hybrid DFT (HSE06) gives aluminum-site germanium next to aluminum-site lanthanum (Ge_{Al}–La_{Al}) in alpha-Al2O3 (charge 0, spin 1/2, about C1 symmetry, nucleus: O with 3 Al at 1.82 to 1.97 Å and 1 Ge at 1.96 Å, 1.96 Å from the atom with the most spin) (remark: this charge is never the stable one) a p-projected spin magnetization within the atom's PAW sphere of 0.088 electrons.
r2SCAN+rVV10 on rev-vdW-DF2 geometries gives an ordered monolayer of the alcohol C12H26O (R-OH → RO* + H*, R = dodecyl, H* on a surface anion) on bare β-Ga2O3(010) (remark: this kind of calculation missed its lab check; at one density or more, includes a rearrangement of the surface) a packing density with the lowest energy per molecule among 1.46, 2.91 and 4.37 of 1.46 molecules/nm².
r2SCAN on HSE06 geometries gives zirconium-site scandium next to an oxygen monovacancy (Sc_{Zr}–V_{O}) in monoclinic ZrO2 (charge 0, spin 1/2, on the O site with 3 Zr at a mean 2.09 Å, about C1 symmetry, nucleus: O with 4 Zr at 2.16 to 2.28 Å, 2.21 Å from the atom with the most spin) a quadrupolar coupling constant χ of oxygen-17 of -0.55 MHz and a local spin population from Voronoi analysis of 0.009 electrons.
transition-state theory on r2SCAN+rVV10 predicts that the reaction AlMe* → Al* + Me* (further dissociation; following AlMe3 → AlMe2* + Me* and then AlMe2* → AlMe* + Me*; the grafted Al is bonded to three Co of the surface) on pristine Co(0001) surface (0.84 nm² cell) (remark: not checked against measurements) has a decadic logarithm of the kinetic constant for passing over the barrier, k in s⁻¹, at 100 °C of -4.9, a decadic logarithm of the kinetic constant for passing over the barrier, k in s⁻¹, at 200 °C of -1.3, a decadic logarithm of the kinetic constant for passing over the barrier, k in s⁻¹, at 300 °C of 1.0 and a decadic logarithm of the kinetic constant for passing over the barrier, k in s⁻¹, at 400 °C of 2.6.
HSE06 on r2SCAN geometries predicts that an H atom (neighbours Ga at 1.63 Å (which has 2 O), In at 2.14 Å (5 O), In at 2.43 Å (5 O); nearest O at 2.57 and 2.63 Å) at an O vacancy holding one H (charge 0; as H on metal; the missing O was bonded to 3 In and 1 Ga; nearest metals Ga at 1.7 Å, In at 2.2 Å, In at 2.7 Å, In at 2.8 Å and Ga at 3.5 Å) in amorphous ternary oxide containing indium and gallium in a mole ratio of 1 to 1 (remark: not checked against measurements; a learned potential made the glass; this form is never the stable one in HSE06) has a ¹H isotropic hyperfine coupling constant of 125 MHz, a principal hyperfine parameter A_ii of ¹H (smallest in magnitude) of 120 MHz, a ¹H hyperfine coupling tensor principal component (intermediate in magnitude) of 123 MHz and a principal value of A(¹H) with the largest magnitude of 132 MHz.
harmonic transition-state theory on r2SCAN+rVV10//rev-vdW-DF2 predicts that the reaction Al(C2H5)3* → Al(C2H5)2* + C2H5* on Al-terminated γ-TiAl(110) precovered with 8.8 Cl per nm² (1.37 nm² cell) (remark: the same calculation in rev-vdW-DF2 missed its lab check on clean surfaces' barriers; the surface itself rearranges; the layer rearranges into a lower form than its reference; an adsorbed state may be short-lived; counts from the reactant's rearranged layer; the top may be too high, as its layer is in a higher form than the reactant's; the search may have missed a lower arrangement of the layer; may include a further rebuilding of the surface; the layer is metastable; the slab's lower magnetic state isn't used; may be too fast, as any rise to the separated fragments isn't counted) has a log10 k_f(200 °C) in s⁻¹ of 6.6, a log10 k_f(300 °C) in s⁻¹ of 7.4 and a log10 k_f(400 °C) in s⁻¹ of 8.0.
LAK on r2SCAN geometries gives an O atom (bonded to 1 Ga and 3 Zn; 3.61 Å from the defect) at an O vacancy with one H 2.9 Å away (charge -1; as H on metal; the missing O was bonded to 1 Ga and 2 Zn; the metals nearest to the vacant site are Ga at 1.5 Å, Zn at 1.7 Å, Zn at 1.8 Å, Zn at 2.7 Å and Ga at 3.3 Å) in a-InGaZnO (In:Ga:Zn = 1:3:6) (remark: such values missed their lab check; a learned potential made the glass; metals trap two of the electrons, and in HSE06 such forms are almost never as stable as charge +1; the sign means little, as η is near 1) a ¹⁷O QCC (C_Q) of 1.22 MHz.
DFT (r2SCAN) predicts that a Si vacancy near the interface of nitrided SiO2 on the polar faces of 4H-SiC (3.2 Å into the 4H-SiC from interface 1, the Si face, (0001), of 4H-SiC against nitrided SiO2, at a site bonded to 4 C) (remark: one site in one model; the defect moves or rebonds away from this site; a broken-symmetry spin state; the same calculation in HSE06 missed its lab check) has a thermodynamic transition level ε(0/-2) relative to the 4H-SiC valence band maximum of 1.48 eV.
optB86b-vdW on r2SCAN geometries gives an interstitial magnesium atom (Mg_{i}) in Pd2Si (space group P-62m, No. 189) (remark: not checked against measurements) an E_sol(Mg) vs. bulk Mg of -0.18 eV.
HSE06 on r2SCAN geometries predicts that a Ga atom (with a share of the trapped electrons; neighbours O at 1.87, 1.89 and 1.94 Å; nearest metal Zn at 2.34 Å; 2.52 Å from the defect) at interstitial H (charge -1; as a hydroxyl; nearest metals Ga at 2.3 Å, Zn at 2.5 Å, Ga at 2.5 Å, Ga at 2.8 Å and Zn at 3.0 Å) in a-InGaZnO (In:Ga:Zn = 1:1:2) (remark: such values missed their lab check; a learned potential made the glass; metals trap two of the electrons, and in HSE06 such forms are almost never as stable as charge +1; includes a lasting rearrangement of the glass) has a ⁷¹Ga quadrupole coupling constant (C_Q) of -23.5 MHz and an EFG tensor asymmetry of 0.61.
rev-vdW-DF2 gives the reaction HfCpCl* → Hf(Cp)* + Cl* on Si-terminated HfSi(210) (axes b < c < a) (remark: this method puts whole depositions too far uphill) a reaction energy with each species adsorbed separately of 0.94 eV.
collision-limit rate theory on PW6B95-D3(BJ)//ωB97X-D3(BJ) predicts that the vapor-phase ligand metathesis of Mo(CH2CHCH2)4 with AlCl3 giving Mo(CH2CHCH2)3Cl and Al(CH2CHCH2)Cl2 (remark: not checked against measurements; no saddle was found, and the real rate may be far lower; one step's saddle wasn't found in DFT) has a common logarithm of an upper bound on the second-order rate coefficient in cm³ molecule⁻¹ s⁻¹ at 100 °C in the infinite-pressure limit of -16.8, a common logarithm of an upper bound on the second-order rate coefficient in cm³ molecule⁻¹ s⁻¹ at 200 °C in the infinite-pressure limit of -14.6, a common logarithm of an upper bound on the second-order rate coefficient in cm³ molecule⁻¹ s⁻¹ at 300 °C in the infinite-pressure limit of -13.1 and a common logarithm of an upper bound on the second-order rate coefficient in cm³ molecule⁻¹ s⁻¹ at 400 °C in the infinite-pressure limit of -12.1.